According to DD-r2SCANH, Zn_Tl (site 1 of 2) in Cl6 Rb1 Sc1 Tl2 in R3 (x_Zn = 12.5%) has a calculated largest energy gap near the Fermi level of 4.016 eV, a net μ_spin per cell of 1 Bohr magnetons and a maximum spin magnetic moment on a single atom of 0.326 Bohr magnetons.

At the PBEsol level, the (110) surface of CoPt4Ni in P4/mmm (5.7 Å film) shows an electronic DOS in a window of about ±0.2 eV centered on the Fermi energy of 1.581 states/eV per atom, a spin polarization near E_F of -28.05 % and a maximum spin magnetic moment on a single atom of 2.087 Bohr magnetons.